{"compound": "Ge4Pb3Si", "space_group": "#38", "method": "HSE06 hybrid DFT", "Debye temperature from elastic constants [K]": 218.2}
{"compound": "Al3AsP2", "space_group": "#21", "method": "PET-OMAD-S (machine-learned potential)", "Debye temperature from elastic constants [K]": 449.8}
{"compound": "NbRuRhAl", "space_group": "I-4m2", "method": "DFT (PBEsol)", "Debye temperature from elastic constants [K]": 426.4}
{"compound": "CdMg2Te4Zn", "space_group": "#115", "method": "DFT (PBEsol)", "Debye temperature from elastic constants [K]": 181.4}
{"compound": "As2GeO8Sr", "space_group": "#12", "method": "CAM-B3LYP", "Debye temperature from elastic constants [K]": 464.4}
{"compound": "iridarsenite (As2Ir)", "method": "DFT (PBEsol)", "Debye temperature from elastic constants [K]": 396.0}
{"compound": "Al4AsNP2", "space_group": "#115", "method": "DFT (PBEsol)", "Debye temperature from elastic constants [K]": 511.7}
{"compound": "CaCu2Si2", "space_group": "#69", "method": "PET-OMAD-S (machine-learned potential)", "Debye temperature from elastic constants [K]": 476.6}
{"compound": "HfIrMnTi", "space_group": "#99", "method": "DFT (PBEsol)", "Debye temperature from elastic constants [K]": 353.9}
{"compound": "Al2BaGa2O8Sr", "space_group": "#147", "method": "MACE-MPA-0 (machine-learned potential)", "Debye temperature from elastic constants [K]": 419.6}
{"compound": "Br6CdSn", "space_group": "#148", "method": "BEEF-vdW", "Debye temperature from elastic constants [K]": 150.3}
{"compound": "CuAlSiSe4", "space_group": "I-4", "method": "HSE12", "Debye temperature from elastic constants [K]": 293.8}